DFT results

r²SCAN predicts that the (110) surface of Ti3NSe (Cmcm) (9.2 Å film) has a vacuum work function of 3.6 eV.